DFT results

| crystal | symmetry | system | functional | calculated bandgap [eV] | experimental value |
|---|---|---|---|---|---|
| GaAuS₂ | No. 122 | - | hybrid DFT (HSE06) | 0.9 | - |
| Al₂SbAs | No. 187 | m/n superlattice, m = 1, n = 1 | sX-LDA | 0.0 | - |
| Ti2Si | I4/mcm | - | hybrid DFT (HSE06) | 0.0 | - |
| SnTiS₄ | No. 115 | m/n superlattice, m = 2, n = 2 | DFT (r2SCAN) | 0.6 | - |
| AgCu2I2Br2 | P-42m | 2 + 2 superlattice | DFT (PBEsol) | 0.0 | - |
| HfZrNi2Cu2Al2 | P3m1 | 1 + 1 superlattice | DFT (PBEsol) | 0.0 | - |
| BiIn₂CoLa | No. 123 | - | DFT (PBEsol) | 0.0 | - |
| AgAuAl2 | P-1 | 2 + 2 superlattice | hybrid DFT (HSE06) | 0.0 | - |
| PdVTa | No. 11 | m/n superlattice, m = 2, n = 2 | DFT (r2SCAN) | 0.0 | - |
| cadmium(II) oxide | No. 225 | - | AM05 | 0.0 | optical gap = 2.3 eV (direct) |
| NbMgCaN₃ | No. 5 | - | hybrid DFT (HSE06) | 2.3 | - |
| Nb2ZrTiSi4 | Pm | - | TPSS | 0.0 | - |